gaseous Zn(NiPr2), name: (diisopropylamido)zinc; binary-encounter-Bethe (BEB) theory on G0W0 levels//ωB97X-D3(BJ) (remark: not checked against measurements); total electron ionization cross section at 8 eV 0.151 Å²; total electron ionization cross section at 10 eV 0.846 Å²; total electron ionization cross section at 12 eV 1.61 Å²; total electron ionization cross section at 15 eV 3.99 Å²; total electron ionization cross section at 20 eV 8.94 Å²; total electron ionization cross section at 30 eV 16.1 Å²
gaseous Sn(O2CH), name: (formato)tin; binary-encounter-Bethe (BEB) theory on G0W0 levels//ωB97X-D3(BJ) (remark: not checked against measurements); total electron ionization cross section at 8 eV 0.276 Å²; total electron ionization cross section at 10 eV 0.820 Å²; total electron ionization cross section at 12 eV 1.40 Å²; total electron ionization cross section at 15 eV 2.52 Å²; total electron ionization cross section at 20 eV 4.44 Å²; total electron ionization cross section at 30 eV 7.05 Å²
gaseous InMeBr, name: bromo(methyl)indium; binary-encounter-Bethe (BEB) theory on G0W0 levels//ωB97X-D3(BJ) (remark: not checked against measurements); total electron ionization cross section at 8 eV 0.00812 Å²; total electron ionization cross section at 10 eV 0.293 Å²; total electron ionization cross section at 12 eV 1.39 Å²; total electron ionization cross section at 15 eV 3.25 Å²; total electron ionization cross section at 20 eV 6.15 Å²; total electron ionization cross section at 30 eV 9.63 Å²
gaseous La(iPrCp)2, name: bis(isopropylcyclopentadienyl)lanthanum; binary-encounter-Bethe (BEB) theory on G0W0 levels//ωB97X-D3(BJ) (remark: not checked against measurements); total electron ionization cross section at 8 eV 2.29 Å²; total electron ionization cross section at 10 eV 4.85 Å²; total electron ionization cross section at 12 eV 7.34 Å²; total electron ionization cross section at 15 eV 13.3 Å²; total electron ionization cross section at 20 eV 24.0 Å²; total electron ionization cross section at 30 eV 38.7 Å²